First-principles data

Crystal  Case  Theory  Remark  S(products) − S(reactants) at 298 K and 1 bar [J/(mol K)]  Vibrational zero-point term in ΔrH [kJ mol⁻¹]
the gas-phase oxidative addition Cu(acac) + SiH2Cl2 → Cu(SiH2Cl)(acac)Cl  acac: acetylacetonate  ωB97X-D3(BJ)  a species has a lower, rearranged form; a species is a high-lying triplet, not what would really form  -129.7  -2.7